Computed values

## AlN(10-10) passivated with one OH group on every outermost Al and one H atom on every outermost N, band of the umbrella of CH3 bonded to N (6 modes per cell) at the reacting site after the step O-H* + Hf(NMe2)4 → O-Hf(NMe2)3* + HNMe2, 0.9 nm² surface cell
PBEsol results
remark: the product may have lower forms
intensity-weighted average harmonic wavenumber: 1373 cm^-1

## the gas-phase ligand exchange MoO2I2 + BCl3 → MoO2ClI + BCl2I
r2SCAN-D4//ωB97X-D3(BJ) results
remark: not checked against measurements; a lower saddle may exist
relative enthalpy ΔH of the singlet TS in step 2 of 2 at 298 K (separated reactants as zero): 66.7 kJ/mol